Calculated properties

At the PBEsol level, Bi2AlFeO6 (space group R3) (remark: not the ground state; doubtful) shows an electron effective mass of 5.44 electron masses.
At the r2SCAN level, Zn2InGa3O8 (space group R-3m) shows an electron effective mass of 0.25 electron masses.
At the LDA level, In₄AlGaSe₃S₃ (space group Cm, monoclinic) (remark: doubtful) shows an electron effective mass of 0.25 electron masses.
At the GFN1-xTB (tight binding) level, PbSi₅C₆ (space group P3m1, trigonal) shows an electron effective mass of 0.73 electron masses.
According to r2SCAN+rVV10, MgZnSi₂N₄ (space group Pc, monoclinic) has an electron effective mass of 0.35 electron masses.
According to r2SCAN+rVV10, ScSr₂TaO₆ (space group Pmm2, orthorhombic) (remark: doubtful) has an electron effective mass of 0.48 electron masses.
According to PBE, AlPb2TaO6 (space group Pmm2) (remark: doubtful) has an electron effective mass of 0.45 electron masses.
At the r2SCAN level, Ag₂PbO₂ (space group C2/c, monoclinic) ((001) biaxial strain, ε = -1.5%) shows an electron effective mass of 0.50 electron masses.
At the PBE level, a sheet of InS (in-plane uniaxial ε = -1.5%, ⊥ shortest lattice translation) shows an electron effective mass of 0.25 electron masses.
At the LDA level, InF (space group Fm-3m) shows an electron effective mass of 0.15 electron masses.
At the PBE level, WMo₃S₃Te₅ (space group Pm, monoclinic) ((001) biaxial strain, ε = +1.6%) shows an electron effective mass of 0.67 electron masses.
At the PBE level, B₂AlGaO₆ (space group R3̄, rhombohedral) (P = 15 GPa) shows an electron effective mass of 0.78 electron masses.